First-principles data

formula, symmetry, system, experimental value, method, remark, result
bcc Ta, -, "V_Ta[0] center, vs. pure elements, 32 atoms/cell", "Ta (bcc, Im-3m): vacancy formation energy = 3.1 eV (quenched resistivity)", PBEsol, -, formation enthalpy 3.03 eV
Mg5Zn3S6SeTe, Cm, -, -, PBEsol, -, mean bond length at the Zn site for 4-fold coordination 2.387 Å; mean bond length at the Mg site for 4-fold coordination 2.504 Å
Ti2WGe6, C222, "(001) facet, 20.1 Å slab", -, LDA, -, average DOS within approximately ±0.2 eV of the Fermi level 0.529 states/eV per atom
InAuSb2, R3m, "(11-20) facet, 6.8 Å slab", -, PBE, -, average nearest-neighbour interatomic distance 2.717 Å; film thickness measured between the outermost atomic centers 5.530 Å; minimum atomic pair distance r_min 2.638 Å
GeSSe, P3m1, "sheet, 1 layer", -, LDA, doubtful, work function Φ 5.68 eV
graphite (C), P63/mmc, "sheet, 2 layers", -, vdW-DF-cx, -, cleavage energy 0.52 J/m²
AgHF2, R-3m, "Mn_Ag center, site fraction 1/8", -, PBEsol, doubtful, ΔE_sub -1.36 eV
SrCu2O3, Pmmn, "Y_Sr center, site fraction 1/8", -, PBE, -, average DOS within approximately ±0.4 eV of the Fermi level 0.320 states/eV per atom
FeSi-type RhSn, -, "(001) facet, 7.7 Å slab", -, PBEsol, -, work function Φ 4.51 eV
W5Mo2C7, Cm, "neutral H interstitial, 42-atom cell", -, r2SCAN, -, average DOS within approximately ±0.4 eV of the Fermi level 0.136 states/eV per atom
SnMgO2, Aem2, "sheet, 2 layers", -, rev-vdW-DF2, -, electron affinity (EA) 3.75 eV
orthorhombic InS, -, "(010) facet, 16.0 Å slab", -, r2SCAN, -, work function Φ 4.49 eV
L10 CoNi, P4/mmm, "(110) facet, 8.6 Å slab", -, LDA, -, net magnetic moment μ 1.18 μB/atom
ordered BeSe0.75S0.25, P-43m, "Br_S center, site fraction 1/4", -, PBE+D3(BJ), doubtful, net spin magnetisation per cell 0.000 μB; largest on-site spin moment 0.000 μB
CdMnTe2, R3m, "(11-20) facet, 9.2 Å slab", -, vdW-DF2, not the ground state, net magnetic moment μ 1.25 μB/atom
AlN, Fm-3m, "(001) facet, 8.1 Å slab", AlN (P63mc): electron affinity = 1.9 eV, PBE, -, electron affinity (EA) 1.60 eV